First-principles data

Crystal, Space group, Method, Calculated band gap [eV]
CrTi2Te4, C2/m, HSE, 0.0
HgGaAlTe₂Se₂, #5, HSE, 1.5
RbHgClF₂, #123, HSE, 1.7
SrCeTcN₄, #11, HSE, 1.8
CsSrIrCl₆, #149, HSE, 3.8
C₂₂H₂₈I₂N₄Ni, #2, HSE, 4.0
Sr₂AlRhO₆, #225, HSE, 0.8
zircon-type cerium(IV) orthosilicate, -, HSE, 3.2
Tl₂MoSCl₅, #107, HSE, 1.8
K₂RaU₂O₇, #139, HSE, 3.8
BaAg₆F₁₂, #166, HSE, 0.5
Ni₂PdNpO₈, #65, r2SCAN+U, 0.0